DFT results

crystal, theory, remark, migration barrier of the Sn_Rh–V_Rh complex in the [1-10] direction [eV], migration barrier of the Sn_Rh–V_Rh complex in the [11-2] direction [eV]
grain boundary diffusion of Sn along the Σ3(111)[1-10] symmetric tilt boundary of fcc Rh, PBEsol, the same calculation in r2SCAN missed its lab check, 1.88, 1.88